DFT results

## intermetallic HfTiZnCu [P4mm, tetragonal], using the HfTiAuCu cell parameters
HISS results
calculated band gap: 0.00 eV